| crystal | symmetry | case | method | remark | result |
|---|---|---|---|---|---|
| reaction Ir(MeCp)(cod)* → Ir(cyclo[CCH2CH2CHCHCH2CH2CH])(MeCp)* + H* on Ir(211) precovered with 5.5 H per nm² | - | 1.82 nm² cell, cod: 1,5-cyclooctadiene | harmonic transition-state theory on optB88-vdW//rev-vdW-DF2 | the same calculation in rev-vdW-DF2 missed its lab check on clean surfaces' barriers; an adsorbate's ring lies on the surface, and has nearly left its metal; the barrier may be far too high, as the path may not begin at the reactant's lowest pose; may be too fast, as any rise to the separated fragments isn't counted | lg(k_fwd/s⁻¹) at 200 °C 5.0; lg(k_fwd/s⁻¹) at 300 °C 6.3; lg(k_fwd/s⁻¹) at 400 °C 7.2 |
| bare wurtzite ZnO(10-10) | - | Si atom (in Cl2Si; bonded to 2 Cl, and to 2 O of the surface) of the adsorbed product of the step SiCl3* → SiCl2* + Cl* (earlier: Si2Cl6 dissociates at its bond to SiCl3; SiCl3 = trichlorosilyl), coverage 0.75 per nm² | PBEsol ΔSCF on r2SCAN+rVV10 geometries | its lab check passed, but had no case like this; the product may have lower forms | Si 2p3/2 core ionization energy (relative to the vacuum level of the surface with no adsorbate, calibrated using one experimental peak) 107.79 eV |
| Si2N2O | Cmc21 | Pt migration by the interstitial mechanism, path: the lowest for long-range travel along one line, charge 0 | HSE06 | a rival form or path lies close; not checked against measurements | pressure derivative of the migration barrier, dE_m/dP 1.8 Å3; ∂E_m/∂ε_biax in the (001) plane, tensile strain positive -34 meV/%; slope of the hopping barrier versus tensile strain for uniaxial loading along [100] 14 meV/% |
| bare α-quartz SiO2(0001), closed by siloxane bridges | - | C atom (bonded to H, O and 2 C) of intact adsorbed AlMe2(OiPr), coverage 0.70 per nm² | r2SCAN+rVV10 | - | C–H bond length 1.09 angstrom; C–O bond length 1.45 angstrom; minimum C–C bond length 1.51 angstrom; upper end of the C–C bond-length range 1.52 angstrom; height h above the top non-H atom of the adsorbate-free slab 2.3 angstrom |
| cyclo[C(CHCH)CH(O)CHCHCH]* + O* → cyclo[C(CHC)CH(O)CHCHCH]* + OH* on Rh(100) | - | - | harmonic transition-state theory on r2SCAN+rVV10//rev-vdW-DF2 | the same calculation in rev-vdW-DF2 missed its lab check on barriers | log10(k_f/s⁻¹) at 200 °C, per site at unit coverages 4.2; log10(k_f/s⁻¹) at 300 °C, per site at unit coverages 5.7; log10(k_f/s⁻¹) at 400 °C, per site at unit coverages 6.7; log10 of the reverse rate coefficient in s⁻¹ per surface site at 300 °C, for unit coverages of the reacting species 4.9 |
| the aqueous equilibrium [Ni(CH2N5)2(H2O)4] ⇌ [Ni(CH2N5)2(OH)(H2O)3]⁻ + H⁺ | - | ligand, in any protonation state: 5-aminotetrazolate | PBE0-D3(BJ)/SMD//B3LYP-D4 with 12 explicit outer waters | the same calculation in ωB97M-V/SMD missed its lab check; the method's mean absolute error on like measurements is 2.2 log units; a species may have a lower form | −log K_a at 25 °C 9.6 |
| CH3 on Ru(0001) in the presence of preadsorbed Cp (1.9 × 10¹⁴ cm⁻²) | - | 1.59 nm² cell | optB88-vdW//rev-vdW-DF2 | the same calculation in rev-vdW-DF2 missed its lab check on clean surfaces | adsorbate binding energy (negative = attractive) -2.19 eV |
| Ti-doped Si (Fd-3m, 7.7×10²⁰ cm⁻³, 1.56 at.% substitutional Ti) | - | periodic array of neutral dopants, at the undoped r2SCAN lattice, no spin-orbit coupling | TASK on r2SCAN geometries | not checked against measurements | mean height above the valence-band top of the Ti d level resonant with the conduction band 1.65 eV; lower edge of the Ti d level in the conduction band relative to the VBM 1.01 eV; E_top − E_VBM for the Ti d level in the conduction band 2.40 eV; degree of filling of the Ti d-derived band lying in the conduction band 0.0 %; dopant (Ti) contribution to the Ti d level within the conduction band (CB) 53 % |
| amorphous Al2O3 with 7.2 OH/nm² | - | band of the O-H stretch of hydrogen-bonded OH bonded to two Al (the higher in wavenumber of 2 such; one mode per cell), 1.1 nm² cell | rev-vdW-DF2 | such values missed their lab check in r2SCAN+rVV10; one small patch, and a learned potential made the glass | harmonic vibrational wavenumber ν̃ 3396 cm-1 |
| reaction AlCpI* → AlI* + (Cp)* on Al-terminated D023-ZrAl3(110) | - | - | harmonic transition-state theory on r2SCAN+rVV10//rev-vdW-DF2 | the same calculation in rev-vdW-DF2 missed its lab check on barriers | lg(k_fwd/s⁻¹) at 200 °C 8.7; lg(k_fwd/s⁻¹) at 300 °C 9.4; lg(k_fwd/s⁻¹) at 400 °C 9.8; log10 of the reverse rate coefficient in s⁻¹ per surface site at 300 °C, for unit coverages of the reacting species 10.9 |
| interstitial hydrogen near the interface between GeO2 and Ge(001) | - | 7.7 Å into the Ge from interface 2, bonded to 2 Ge at charge +1, bonded to 1 Ge at charge -1 | HSE06 | one site in one model | total spin magnetization in charge state 0 1 μB; d(H–Ge), shortest bond of the H atom, q = 0 1.682 angstrom; IAO charge of the H atom, charge state 0 -0.07 e; Hirshfeld spin moment of the Ge atom carrying the most spin, charge state 0 0.22 μB |
| alpha-quartz GeO2 | P3121 | Br migration by the interstitial mechanism, path: the lowest for long-range travel along one line, charge -1 | r2SCAN | a rival form or path lies close; not checked against measurements | pressure derivative of the migration barrier, dE_m/dP 10.0 Å3; ∂E_m/∂ε_biax in the (001) plane, tensile strain positive -51 meV/%; min. dE_m/dε over orientations (uniaxial stress ∥ [100], tensile ε > 0) -50 meV/%; (∂E_m/∂ε)_max over orientations, uniaxial stress along [100], tension positive 4 meV/% |
| gaseous NbMe5 | - | name: pentamethylniobium | G0W0@ωB97X-D3(BJ)//ωB97X-D3(BJ) | not checked against measurements | binding energy of occupied level 7 counted down from the HOMO, degenerate levels counted once 14.2 eV; binding energy of occupied level 8 counted down from the HOMO, degenerate levels counted once 14.7 eV; binding energy of occupied level 9 counted down from the HOMO, degenerate levels counted once 21.2 eV; binding energy of occupied level 10 counted down from the HOMO, degenerate levels counted once 21.8 eV |
| a Ga vacancy near the interface of pseudomorphic In0.5Ga0.5As on InP(001) | - | 8.1 Å into the In0.5Ga0.5As from interface 1, at a site bonded to 4 As | HSE06 | one site in one model; the defect moves or rebonds away from this site; not converged with the cell's size; a broken-symmetry spin state; this method missed its lab check | effective correlation energy U for defect charge q = 0 -0.36 eV |
| amorphous ternary oxide containing gallium and zinc in a mole ratio of 2 to 1 | - | Zn atom (bonded to 4 O at 1.86 to 2.10 Å), defect-free, quenched sample 3 | r2SCAN with semicore states | such values missed their lab check; a learned potential made the glass | ⁶⁷Zn quadrupolar coupling constant C_Q -31.4 MHz |
| protolytic elimination of CH3OH from Hf(CH3O)(NH2)3 + NH3 to form Hf(NH2)4 in the gas phase | - | - | transition-state theory with Eckart tunneling on r2SCAN-D4//ωB97X-D3(BJ) | the same calculation in ωB97M-V missed its lab check on rates | log₁₀ of the second-order rate constant (cm³ molecule⁻¹ s⁻¹) in the infinite-pressure limit at 100 °C -19.7; log₁₀ of the second-order rate constant (cm³ molecule⁻¹ s⁻¹) in the infinite-pressure limit at 200 °C -17.6; log₁₀ of the second-order rate constant (cm³ molecule⁻¹ s⁻¹) in the infinite-pressure limit at 300 °C -16.7; log₁₀ of the second-order rate constant (cm³ molecule⁻¹ s⁻¹) in the infinite-pressure limit at 400 °C -16.1 |
| transfer of the cyclo[CCHCHCHCHCH] ligand from adsorbed Ti(cyclo[CCHCHCHCHCH])(C6H6) to the Si/Ti-terminated Ti5Si3(0001) surface to leave adsorbed Ti(C6H6) | - | - | optB88-vdW//rev-vdW-DF2 | this method puts whole depositions too far uphill; the program warned about an electronic state | ΔE_r (each adsorbed species calculated separately) 0.25 eV |
| the reaction MoO2(acac)2(g) + 6 SiH(CH3)3(g) → Mo(s) + 5 Si(CH3)3(OH)(g) + 3 CHCCCH(g) + SiO(g) + 7 H2(g) + CH4(g) | - | acac: acetylacetonate | RPBE//rev-vdW-DF2 | this method missed its lab check, putting depositions too far uphill | reaction energy without zero-point or thermal corrections 11.82 eV; Gibbs free energy of reaction at 200 °C and 1 bar partial pressure of each gas 3.53 eV; Gibbs free energy of reaction at 300 °C and 1 bar partial pressure of each gas 2.08 eV; Gibbs free energy of reaction at 400 °C and 1 bar partial pressure of each gas 0.60 eV |
| amorphous GeSe2 network | - | one CO molecule, at one cell's bottleneck, centred 2.44 Å from the nearest atom of the undisturbed glass, closest contact O to Se 2.87 Å, at the transition state | r2SCAN+rVV10 | a learned potential made the glass; what the saddle joins is unconfirmed; the top is approximate, as no saddle converged | Bader charge q_mol of the molecule -0.09 e; intramolecular bond distance 1.140 angstrom; maximum atomic displacement of the glass 0.50 angstrom; glass strain energy 0.30 eV |
| bare Ag(111) | - | ordered monolayer of the sulfonic acid C12H26O3S (R-SO3H → RSO3* + ½ H2, R = dodecyl), 3.97 molecules per nm², 2 per cell | rev-vdW-DF2 | not checked against measurements | energy of reaction per attached molecule starting from the unfunctionalised substrate and the gas (negative if downhill) -1.72 eV; SAM formation energy per area vs the unfunctionalized surface and gas-phase precursor (favorable when negative) -6.8 eV/nm²; Φ_bare 4.80 eV |
| Si0.5Ge0.5(100)-(2×1) slab whose dimer atoms each carry one H | - | C atom (in C6H18N3Ti; bonded to 3 H and N; one of 6 alike) of the adsorbed product of the step Si-H* + Ti(NMe2)4 → Si-Ti(NMe2)3* + HNMe2, coverage 0.82 per nm² | HSE06 ΔSCF on r2SCAN+rVV10 geometries | not checked against measurements; one random arrangement of the alloy; the product may have lower forms | core-level C 1s binding-energy shift relative to C bonded to 3 H and N in gaseous Ti(NMe2)4, a mean over 8 such atoms -0.56 eV |
| HZO (HfZrO4) | Pc | Si-for-Hf substitution, net spin 0 μB at charge 0 and 1 μB at charge -1, in a metastable form at charge -1 | HISS | it has rearranged away from the named sites; the host also self-traps holes; such values missed their lab check | vertical emission energy for recombination of a valence band hole with the defect in charge state -1 4.87 eV |
| an extra Bi atom in amorphous MoN | - | relaxed from the largest voids, mean over sites | RPBE on r2SCAN geometries | the same calculation in r2SCAN missed its lab check; a learned potential made the glass; the glass settled further at some sites; single hops understate the barrier to diffusion | energy barrier of the most facile single hop 1.86 eV; saddle-point solution energy of the lowest-barrier hop vs. bulk Bi 4.31 eV |
| an extra Pd atom in amorphous W2C | - | relaxed from the largest voids, mean over sites | PBEsol on r2SCAN geometries | not checked against measurements; a learned potential made the glass; the glass settled further at some sites; an estimate, as the glass settled further at some sites | heat of solution relative to bulk Pd 0.68 eV |